DFT results

- AlVO4 (I-4, no. 82): DFT-r2SCAN O-site field-gradient asymmetry parameter 0.08, magnitude of the O quadrupole coupling constant 2.61 MHz, highest NQR transition frequency for O 0.782 MHz